TiMo$_{2}$, (110)-oriented film, roughly 11 Å in thickness, outermost Ti sites occupied by Ta by PBEsol → average nearest-neighbor distance 2.654 Å, thickness between the outermost atoms 8.745 Å, nearest-neighbor distance between a substituted site and the rest of the film 2.704 Å
MgPtIn, (110) film, about 11 Å thick, with Pb for the outermost In by PBEsol → average nearest-neighbor distance 2.685 Å, thickness between the outermost atoms 9.391 Å, nearest-neighbor distance between a substituted site and the rest of the film 2.767 Å
Tl2CdGeS4 (I-42m), (100) surface, 7.7 Å film by HSE06 → average nearest-neighbor distance 2.490 Å, slab thickness between the outermost nuclei 6.475 Å, shortest nearest-neighbor distance 2.202 Å
BaZnAl3, (100) film, about 13 Å thick, with Cd for the outermost Zn by PBEsol → average nearest-neighbor distance 2.814 Å, thickness between the outermost atoms 11.59 Å, nearest-neighbor distance between a substituted site and the rest of the film 2.693 Å
Nb4BSi (P4/mcc), (101) surface, 5.7 Å film by r2SCAN → average nearest-neighbor distance 2.369 Å, slab thickness between the outermost nuclei 4.303 Å, shortest nearest-neighbor distance 2.129 Å
LaPtAlSi$_{2}$(100) surface (I4mm), 8.7 Å thick layer by r2SCAN → average nearest-neighbor distance 2.588 Å, slab thickness between the outermost nuclei 6.760 Å, shortest nearest-neighbor distance 2.336 Å
Pd$_{2}$Cu$_{7}$(11$\bar{2}$0) surface (P$\bar{3}$1m), 4.5 Å thick layer by r2SCAN → average nearest-neighbor distance 2.450 Å, slab thickness between the outermost nuclei 3.460 Å, shortest nearest-neighbor distance 2.405 Å
YPt$_{3}$P(100) surface (I4mm), 5.9 Å thick layer by r2SCAN → average nearest-neighbor distance 2.416 Å, slab thickness between the outermost nuclei 4.205 Å, shortest nearest-neighbor distance 2.249 Å
Pd$_{5}$Ag$_{4}$Zn(110) surface (P4/mmm), 8.0 Å thick layer by r2SCAN → average nearest-neighbor distance 2.713 Å, slab thickness between the outermost nuclei 6.345 Å, shortest nearest-neighbor distance 2.544 Å
Fe$_{2}$NiAs(100) surface (I4/mmm), 7.0 Å thick layer by r2SCAN → average nearest-neighbor distance 2.451 Å, slab thickness between the outermost nuclei 5.356 Å, shortest nearest-neighbor distance 2.397 Å
SnGe5S6, sheet by PBEsol → average nearest-neighbor distance 2.397 Å, thickness between the outermost atoms 2.759 Å, lattice parameter a 5.551 Å, cell length b 8.582 Å, average distance d$_{avg}$ from Ge to the 3 nearest atoms 2.459 Å, average distance d$_{avg}$ from Sn to the 3 nearest atoms 2.656 Å
FrAuI2Cl (I4/mmm), (100) surface, 4.1 Å film by HSE06 → average nearest-neighbor distance 2.805 Å, slab thickness between the outermost nuclei 3.749 Å, shortest nearest-neighbor distance 2.271 Å
VW$_{3}$CN$_{3}$(11$\bar{2}$0) surface (P3m1), 4.3 Å thick layer by r2SCAN → average nearest-neighbor distance 2.039 Å, slab thickness between the outermost nuclei 2.687 Å, shortest nearest-neighbor distance 1.955 Å
Ta$_{2}$WB$_{2}$(100) surface (P4/mbm), 9.1 Å thick layer by r2SCAN → average nearest-neighbor distance 2.165 Å, slab thickness between the outermost nuclei 7.942 Å, shortest nearest-neighbor distance 1.805 Å
Fe2Pd8Sb (C2/m), (110) surface, 7.6 Å film by r2SCAN → average nearest-neighbor distance 2.579 Å, slab thickness between the outermost nuclei 7.208 Å, shortest nearest-neighbor distance 2.507 Å
LaIrSn$_{3}$, (100)-oriented film, thickness ≈ 10 Å, indices referred to the ordered cell, Cd substituted for the outermost Sn by PBEsol → average nearest-neighbor distance 2.736 Å, thickness between the outermost atoms 8.407 Å, nearest-neighbor distance between a substituted site and the rest of the film 2.660 Å
Zr$_{2}$N(101) surface (I4$_{1}$/amd), 8.1 Å thick layer by r2SCAN → average nearest-neighbor distance 2.176 Å, slab thickness between the outermost nuclei 6.785 Å, shortest nearest-neighbor distance 2.084 Å
TiAl (titanium aluminide) (I4$_{1}$/amd), (001)-oriented surface, 13.1 Å thick layer by r2SCAN → average nearest-neighbor distance 2.717 Å, slab thickness between the outermost nuclei 10.92 Å, shortest nearest-neighbor distance 2.716 Å
Heusler HfPd$_{2}$Al(110) surface (Fm$\bar{3}$m), 4.5 Å thick layer by r2SCAN → average nearest-neighbor distance 2.613 Å, slab thickness between the outermost nuclei 2.188 Å, shortest nearest-neighbor distance 2.609 Å
SrIrCoSi2 (I-4m2), (100) surface, 4.0 Å film by r2SCAN → average nearest-neighbor distance 2.442 Å, slab thickness between the outermost nuclei 2.326 Å, shortest nearest-neighbor distance 2.289 Å
Nb$_{5}$Mo$_{3}$(110) surface (P4/mmm), 6.8 Å thick layer by r2SCAN → average nearest-neighbor distance 2.715 Å, slab thickness between the outermost nuclei 4.511 Å, shortest nearest-neighbor distance 2.699 Å
14H-lead iodide, isolated sheet, 3L by r2SCAN+rVV10 → average nearest-neighbor distance 3.237 Å, thickness between the outermost atoms 17.95 Å, average spacing between adjacent layers 7.089 Å
Mg2AgInSe4 (Cm), (010) surface, 4.3 Å film by HSE06 → average nearest-neighbor distance 2.502 Å, slab thickness between the outermost nuclei 3.084 Å, shortest nearest-neighbor distance 2.458 Å
Y3ScAl4 (P4/mmm), (110) surface, 12.4 Å film by r2SCAN → average nearest-neighbor distance 3.026 Å, slab thickness between the outermost nuclei 10.39 Å, shortest nearest-neighbor distance 2.877 Å
PdTeI$_{2}$ (P2$_{1}$/m), isolated sheet, 1-layer slab by r2SCAN+D3(BJ) → average nearest-neighbor distance 2.789 Å, thickness between the outermost atoms 7.287 Å, lattice parameter a 4.012 Å, cell length b 7.004 Å
Ba$_{2}$NiP(11$\bar{2}$0) surface (R3m), 8.2 Å thick layer by PBEsol → average nearest-neighbor distance 2.616 Å, slab thickness between the outermost nuclei 6.608 Å, shortest nearest-neighbor distance 2.231 Å
MgZrAg(100) surface (P4/nmm), 11.5 Å thick layer by r2SCAN → average nearest-neighbor distance 2.880 Å, slab thickness between the outermost nuclei 10.12 Å, shortest nearest-neighbor distance 2.778 Å
Cr$_{3}$CoTe$_{8}$ (C2/m), isolated sheet, 2L by r2SCAN+rVV10 → average nearest-neighbor distance 2.619 Å, thickness between the outermost atoms 9.295 Å, average spacing between adjacent layers 6.032 Å
V$_{2}$WSi$_{2}$, (100)-oriented film, thickness ≈ 10 Å, indices referred to the ordered cell, Ta substituted for the outermost V by PBEsol → average nearest-neighbor distance 2.461 Å, thickness between the outermost atoms 8.447 Å, nearest-neighbor distance between a substituted site and the rest of the film 2.513 Å
KCNSe(010) surface (Pbcm), 16.7 Å thick layer by r2SCAN → average nearest-neighbor distance 1.766 Å, slab thickness between the outermost nuclei 15.97 Å, shortest nearest-neighbor distance 1.177 Å
MnPd3Ga2 (P4/mmm), (110) surface, 8.9 Å film by r2SCAN → average nearest-neighbor distance 2.595 Å, slab thickness between the outermost nuclei 6.978 Å, shortest nearest-neighbor distance 2.523 Å
YSc$_{2}$PtGa$_{3}$Ge$_{2}$(010) surface (Amm2), 11.9 Å thick layer by r2SCAN → average nearest-neighbor distance 2.672 Å, slab thickness between the outermost nuclei 10.48 Å, shortest nearest-neighbor distance 2.548 Å